BeTl2GeTe4 (I-42m, tetragonal) / r2SCAN meta-GGA / m_e* 0.63 mₑ
Ti2PtS4Se2 (Cm, monoclinic) / DFT-LDA (remark: doubtful: the gap is so narrow that the bands may be inverted) / m_e* 1.22 mₑ
Ca2MoN3 (P-1, triclinic) / r2SCAN meta-GGA / m_e* 0.94 mₑ
Cu2CdHfS4 (Fmm2, orthorhombic) / HSE06 hybrid DFT / m_e* 0.69 mₑ
LiZr2N3 (P-3m1, trigonal) / DFT-LDA (remark: doubtful) / m_e* 0.71 mₑ
Mg2Ga2S5 (P-3m1, trigonal), sheet, 2 layers thick / r2SCAN+rVV10 / m_e* 0.20 mₑ
Mo2S3Te (C2/m) / HLE17 / m_e* 0.84 mₑ
Zn2HfSnO6 (P2_1/c, monoclinic) / DFT (PBEsol) / m_e* 0.27 mₑ
strontium phosphide (P-3m1, trigonal) / r2SCAN meta-GGA / m_e* 0.44 mₑ
Mg4SiGeO8 (P3m1, trigonal) / r2SCAN-L / m_e* 0.45 mₑ
SrTeH2F4 (P-1, triclinic) / r2SCAN meta-GGA (remark: doubtful) / m_e* 0.54 mₑ
beta-CuCNS (R3m, rhombohedral) / HSE06 hybrid DFT / m_e* 0.51 mₑ
C8N4H24BrCl (P21) / DFT-LDA / m_e* 1.12 mₑ
YInSe3 (P3m1) / rSCAN / m_e* 0.19 mₑ
Li2HfCl6 (R-3) / r2SCAN+D3(BJ) (remark: doubtful) / m_e* 2.95 mₑ
SrPbZr2Se6 (Pmn2_1, orthorhombic) / r2SCAN meta-GGA / m_e* 0.65 mₑ